Simulation summary

Li₂ZnSi (P6₃/mmc), structure optimized with r2SCAN / LAK + Boltzmann transport with a constant mean free path (remark: not checked against measurements) / Δρ_⊥/ρ_0 (orbital, averaged over three axes, Bλ = 100 T·nm) 2.6 % / Δρ_⊥/ρ_0 (orbital, averaged over three axes, Bλ = 1000 T·nm) 61 % / orbital LMR at B × MFP = 100 T nm (mean of three axes) 0.21 % / orbital LMR at B × MFP = 1000 T nm (mean of three axes) 3.2 %
hydroxylated α-cristobalite SiO₂(101) (single silanols, 4.9 OH/nm²), reaction O-H* + TiI4 → O-TiI3* + HI (first ligand exchange), A_cell = 1.63 nm² / rev-vdW-DF2//r2SCAN+rVV10 (remark: not checked against measurements) / initial-state adsorption energy ΔE_ads (negative if energetically favourable) -0.62 eV / ΔE_rxn (separated reactants → separated products) -0.26 eV / ΔE from infinitely separated reactants to infinitely separated products for the best of the sites tested -0.37 eV / E(adsorbed products before desorption) − E(separated reactants) -0.68 eV / gaseous product desorption energy 0.42 eV
dissociation of adsorbed Mo(NH)F₃ into adsorbed MoNF₃ and H on Mo/N-terminated β-Mo₂N(001) / rev-vdW-DF2 (remark: this method missed its lab check) / forward barrier E_a,fwd, referenced to the adsorbed reactant 1.09 eV
reaction SnClBr(g) → SnCl(g) + Br(g) / CCSD(T)//ωB97X-D3(BJ) (remark: not checked against measurements) / BDE at 0 K 3.33 eV
the aqueous cleavage of the Si-Si bond of SiH(OSiH3)2-SiH3 (a cluster model of silicon's native oxide) by OH⁻, 3 further explicit waters, etchant at 1 mol/L, associative path / ωB97M-V/C-PCM//B3LYP-D4 (remark: this method missed its lab check; rough, as its top isn't a saddle) / largest free energy barrier at 25 °C measured from the reactants or any preceding minimum 47.1 kJ/mol / log10 of the per-bond transition state theory rate in s⁻¹ at 25 °C in 1 M etchant 4.5
single uncharged tantalum atom in free space, lowest-energy spin-unrestricted solution found / scalar-relativistic r2SCAN (remark: lacks spin-orbit coupling, which matters here) / net number of unpaired spins 3
the aqueous cleavage of the Ge-Si bond of GeH2-Si on an edge of a ten-atom cage cut from silicon and capped with H, as on a (100) face, with Si elsewhere (a cluster model of SiGe) by HF, 3 further explicit waters, etchant at 1 mol/L, direct path with no adduct / B3LYP-D4/C-PCM (remark: this method missed its lab check; ωB97M-V's barriers for Ge and SiGe are far above those from measured etch rates) / Gibbs free energy increase at 25 °C between the two points that define the ωB97M-V barrier 185.8 kJ/mol
the Σ3 (110) twist grain boundary in bcc V / LDA + Landauer transport (remark: the same calculation in r2SCAN missed its lab check; its magnetic state is unsure; may not be converged) / resistance–area product (RA) 0.423 fΩ m² / mean electron reflectance 47.9 % / specific Landauer conductance (per unit area) 1.133 ×10¹⁵ S/m²
gas-phase reaction Pt(CH2CHCH2)2 → Pt + CH2CHCH2CH2CHCH2 / r2SCAN+rVV10//PBE0-D3(BJ) (remark: the same calculation in ωB97M-V missed its lab check on main-group barriers; the saddle lies below the separated products; the products need a change of spin) / single-step activation enthalpy at 298 K 212.3 kJ/mol
clean Ru(0001) surface, one impact of a neutral 25 eV F atom, θ_i = 0° from the normal, aim point 0.1 Å off the topmost Ru, impact parameter b = 0.10 Å (top Ru) and 1.48 Å (Ru, 2.0 Å deep), T_slab = 0 K, depth = 0 at the topmost host atom, positive downward / r2SCAN molecular dynamics (remark: one trajectory, not a mean) / E_k(projectile) at t = 0.5 fs 27.01 eV / E_k(projectile) at t = 4.3 fs 28.39 eV / E_k(projectile) at t = 8 fs 28.12 eV / E_k(projectile) at t = 12.4 fs 1.35 eV / E_k(projectile) at t = 14.6 fs 6.24 eV / E_k(projectile) at t = 20.1 fs 14.60 eV
α-calcium difluoride, H–H defect pair (Hᵢ–Hᵢ), ground-state structure at each charge state q / HSE06 (remark: the pair may not be bound; an unsure charge correction; not checked against measurements) / relaxation volume in charge state +2 with the Fermi level at the valence band maximum 18.1 Å3 / trace of the relaxation volume tensor for q = +2, E_F at the CBM 42.5 Å3
Mo-substituted orthorhombic Pca2_1 ZrO₂ (Mo on 6.25% of cation sites) compensated by vacancies on 3.12% of cation sites, unstressed, a single quasi-random Zr₂₉Mo₂O₆₄ supercell, uniform P reversal in which polar and spacer layers trade places / r2SCAN+rVV10 / mean anion displacement relative to the cations 0.592 Å / anion effective charge Z_eff averaged over its displacement -1.98 e
amorphous Al₂O₃ with 7.2 OH per 100 Å² of surface, reaction O-H* + AlMe3 → O-AlMe2* + CH4 (AlMe3 = trimethylaluminium) at a full inhibitor layer of aniline (bound by aniline + OH* → C6H6N* + H2O; 4.5 per nm²), in-plane cell area 1.11 nm² / r2SCAN+rVV10 (remark: one patch of a glass that a learned potential made; the slab has a lower form) / H–C distance of the forming or breaking bond in the activated complex 1.42 Å / Al–O distance of the forming or breaking bond in the activated complex 3.27 Å / O–H distance of the forming or breaking bond in the activated complex 1.22 Å / Al–C distance of the forming or breaking bond in the activated complex 2.08 Å
dissociation of adsorbed SiF₃ into adsorbed SiF₂ and F on Mo(321) / harmonic transition-state theory on r2SCAN+rVV10//rev-vdW-DF2 (remark: the same calculation in rev-vdW-DF2 missed its lab check on barriers) / log10(k_f/s⁻¹) at 200 °C 10.4 / log10(k_f/s⁻¹) at 300 °C 10.9 / log10(k_f/s⁻¹) at 400 °C 11.2 / log₁₀(k_−1/s⁻¹), reverse step, per site with θ = 1 for each reacting adsorbate, T = 300 °C 4.3
nitrided GeO₂ layer on (001)-oriented Ge, Ge atom (bonded to 1 H at 1.51 Å and 3 O at 1.74 to 1.76 Å; 5.1 Å into the amorphous GeO2 from the interface) in a stack / HSE06 (remark: one small model of the interface) / q_IAO(Ge) in the ground state 1.38 e
adsorbed iridium cluster of 6 atoms on single-layer MoSe₂, lowest-energy geometry found, no chemical reaction with the support / r2SCAN+rVV10 (remark: this method missed its lab check) / excess energy per atom relative to the bulk metal 2.88 eV / mean adsorption energy per atom relative to free atoms (positive = exothermic) 4.70 eV / binding energy relative to separate adsorbed clusters of 3 and 3 atoms (positive if bound) 4.36 eV